Computed values

| Compound | Symmetry | Theory | Electron effective mass m* [m₀] |
|---|---|---|---|
| C₃₆H₃₆Fe₂O₂S₂Sn | P1, No. 1 | r2SCAN+rVV10 | 15.00 |
| thulium(III) nitrate | P2₁/c, No. 14 | r2SCAN+rVV10 | 4.20 |
| CrK₂RbH₆ | Fm3̄m, No. 225 | r2SCAN | 0.96 |
| ordered SrHf₀.₇₅Zr₀.₂₅O₃ | P1̄, No. 2 | r2SCAN | 0.82 |